Simulation summary

Crystal & Case & Theory & Remark & Result \\
\hline
amorphous In-Ga-Zn oxide (In:Ga:Zn = 1:4:1) & O atom (bonded to 1 In and 2 Ga at 1.87 to 2.18 Å), defect-free, quenched sample 5 & r²SCAN with semicore states & such values missed their lab check; a learned potential made the glass & C_Q (e²qQ/h) of ¹⁷O 5.65 MHz \\
a-In-Ga-O (cation ratio In:Ga = 3:1) & O atom (bonded to 4 In; 2.67 Å from the defect) (the lower in coupling of 2 such) at an O vacancy holding two H (charge 0; as two H on metals; the missing O was bonded to 3 In and 1 Ga; nearest metals In at 2.1 Å, Ga at 2.2 Å, In at 2.3 Å, In at 2.4 Å and In at 3.3 Å) & HSE06 on r²SCAN geometries & such values missed their lab check; a learned potential made the glass & C_Q (e²qQ/h) of ¹⁷O 2.26 MHz \\
a-Ga-Zn-O (cation ratio Ga:Zn = 5:1) & O atom (bonded to 2 Ga and 1 Zn; 2.60 Å from the defect) at an O vacancy holding two H (charge 0; as two H on metals; the missing O was bonded to 2 Ga and 1 Zn; nearest metals Ga at 1.7 Å, Ga at 1.9 Å, Zn at 2.0 Å, Ga at 3.0 Å and Ga at 3.2 Å) & LAK on r²SCAN geometries & such values missed their lab check; a learned potential made the glass & C_Q (e²qQ/h) of ¹⁷O 4.40 MHz \\
amorphous Ga-Zn oxide (Ga:Zn = 1:5) & O atom (bonded to 1 Ga and 2 Zn at 1.81 to 1.95 Å), defect-free, quenched sample 3 & LAK on r²SCAN geometries & such values missed their lab check; a learned potential made the glass & C_Q (e²qQ/h) of ¹⁷O -4.42 MHz \\
amorphous In-Zn oxide (In:Zn = 5:1) & O atom (bonded to 4 In at 2.10 to 2.34 Å), defect-free, quenched sample 4 & LAK on r²SCAN geometries & such values missed their lab check; a learned potential made the glass & C_Q (e²qQ/h) of ¹⁷O 2.36 MHz \\
amorphous Ga2O3 & O atom (bonded to 3 Ga; 3.39 Å from the defect) at an O vacancy with one H 2.4 Å away (charge -1; as H on metal; the missing O was bonded to 4 Ga; the metals nearest to the vacant site are Ga at 1.2 Å, Ga at 1.5 Å, Ga at 3.2 Å, Ga at 3.4 Å and Ga at 3.4 Å) & DFT-r2SCAN & such values missed their lab check; a learned potential made the glass; metals trap two of the electrons & C_Q (e²qQ/h) of ¹⁷O 4.81 MHz; electric field gradient asymmetry parameter 0.30 \\
In$_2$O$_3$ in the amorphous state & O atom (bonded to 4 In; 2.93 Å from the defect) at an O vacancy with one H 3.8 Å away (charge -1; as H on metal; the missing O was bonded to 3 In; the metals nearest to the vacant site are In at 1.8 Å, In at 1.9 Å, In at 2.2 Å, In at 3.5 Å and In at 3.5 Å) & HSE06 on r²SCAN geometries & such values missed their lab check; a learned potential made the glass; it may ionize in a larger cell; metals trap two of the electrons, and in HSE06 such forms are almost never as stable as charge +1 & C_Q (e²qQ/h) of ¹⁷O -1.06 MHz \\
a-Ga-Zn-O (cation ratio Ga:Zn = 1:1) & O atom (bonded to 2 Ga and 1 Zn; 2.03 Å from the defect) at an O vacancy holding one H (charge +1; as H on metal; the missing O was bonded to 2 Ga and 1 Zn; nearest metals Ga at 1.8 Å, Ga at 1.9 Å, Zn at 2.6 Å, Zn at 2.9 Å and Ga at 3.3 Å) & DFT-r2SCAN & such values missed their lab check; a learned potential made the glass & C_Q (e²qQ/h) of ¹⁷O 5.08 MHz; electric field gradient asymmetry parameter 0.46 \\
InGaZnO$_4$ in a low-density amorphous state at 5.24 g/cm³ & O atom (bonded to 2 In and 2 Zn; 3.10 Å from the defect) at an O vacancy with one H 2.3 Å away (charge +1; as H on metal; the missing O was bonded to 1 In, 1 Ga and 1 Zn; the metals nearest to the vacant site are In at 2.1 Å, Zn at 2.4 Å, Ga at 3.3 Å, In at 3.5 Å and Zn at 3.7 Å) & LAK on r²SCAN geometries & such values missed their lab check; a learned potential made the glass; includes a lasting rearrangement of the glass & C_Q (e²qQ/h) of ¹⁷O -2.22 MHz \\
a-In-Ga-O (cation ratio In:Ga = 1:5) & O atom (bonded to 3 Ga; 3.87 Å from the defect) at interstitial H (charge +1; as a hydroxyl; nearest metals Ga at 2.5 Å, Ga at 2.6 Å, In at 2.7 Å, Ga at 3.2 Å and Ga at 3.4 Å) & LAK on r²SCAN geometries & such values missed their lab check; a learned potential made the glass; includes a lasting rearrangement of the glass & C_Q (e²qQ/h) of ¹⁷O 6.04 MHz \\
In-Ga-Zn oxide (amorphous, 5:1:6 metal atomic ratio) & O atom (bonded to 2 In, 1 Ga and 1 Zn at 1.84 to 2.33 Å), quenched sample no. 5, free of defects & r²SCAN with semicore states & such values missed their lab check; a learned potential made the glass & C_Q (e²qQ/h) of ¹⁷O 3.79 MHz \\
In-Ga-Zn oxide (amorphous, 1:3:6 metal atomic ratio) & O atom (bonded to 1 In, 1 Ga and 2 Zn; 3.95 Å from the defect) at interstitial H (charge +1; as a hydroxyl; nearest metals Zn at 2.4 Å, Zn at 2.4 Å, Zn at 2.6 Å, Ga at 2.8 Å and Zn at 2.8 Å) & DFT-r2SCAN & such values missed their lab check; a learned potential made the glass; includes a lasting rearrangement of the glass & C_Q (e²qQ/h) of ¹⁷O -4.37 MHz; electric field gradient asymmetry parameter 0.86 \\
In-Ga-Zn oxide (amorphous, 3:1:1 metal atomic ratio) & O atom (bonded to 3 In and 1 Ga at 1.89 to 2.29 Å), quenched sample no. 6, free of defects & LAK on r²SCAN geometries & such values missed their lab check; a learned potential made the glass; the sign means little, as η is near 1 & C_Q (e²qQ/h) of ¹⁷O -2.15 MHz \\
In-Ga-Zn oxide (amorphous, 3:2:1 metal atomic ratio) & O atom (bonded to 2 In and 1 Ga; 2.73 Å from the defect) at interstitial H (charge +1; as a hydroxyl; nearest metals Zn at 2.3 Å, Ga at 2.4 Å, In at 2.6 Å, Ga at 3.0 Å and In at 3.0 Å) & DFT-r2SCAN & such values missed their lab check; a learned potential made the glass & C_Q (e²qQ/h) of ¹⁷O -3.69 MHz; electric field gradient asymmetry parameter 0.56 \\
a-In-Zn-O (cation ratio In:Zn = 2:1) & O atom (bonded to 3 In and 1 Zn; 2.73 Å from the defect) at an O vacancy with one H 3.8 Å away (charge -1; as H on metal; the missing O was bonded to 3 In and 1 Zn; the metals nearest to the vacant site are Zn at 1.8 Å, In at 1.8 Å, In at 2.2 Å, Zn at 2.9 Å and In at 3.2 Å) & LAK on r²SCAN geometries & such values missed their lab check; a learned potential made the glass; it may ionize in a larger cell; metals trap two of the electrons, and in HSE06 such forms are almost never as stable as charge +1 & C_Q (e²qQ/h) of ¹⁷O -2.15 MHz \\
In-Ga-Zn oxide (amorphous, 2:1:3 metal atomic ratio) & O atom (bonded to 2 In and 2 Zn; 3.04 Å from the defect) at an O vacancy (charge +2; the missing O was bonded to 1 Ga and 3 Zn; nearest metals Zn at 2.2 Å, Ga at 2.2 Å, Zn at 2.2 Å, Zn at 2.6 Å and Ga at 3.2 Å) & DFT-r2SCAN & such values missed their lab check; a learned potential made the glass; includes a lasting rearrangement of the glass & C_Q (e²qQ/h) of ¹⁷O 2.81 MHz; electric field gradient asymmetry parameter 0.48 \\